DFT results

crystal  symmetry  theory  E_f [eV per atom]
TiGe2O6  P-31m  r2SCAN meta-GGA  -2.25